Compound, Symmetry, Functional, Result
CoPt2Cu, P4/mmm, BEEF-vdW, lowest optical phonon at the zone centre (negative if imaginary) 80.56 cm⁻¹
YRu2NiGa4, R-3m, LDA, density of states within about 0.2 eV of the Fermi level 0.520 states/eV per atom
Cd4MgSe5, I-4, PBEsol, formation energy -0.69 eV per atom
InGa4N3Bi2, R3m, r2SCAN, density 7.635 g/cm³; mean distance to the nearest neighbour 2.295 Å; lattice constant a 3.320 Å; lattice constant c 58.35 Å; mean distance from the N site to its 4 nearest neighbours 2.040 Å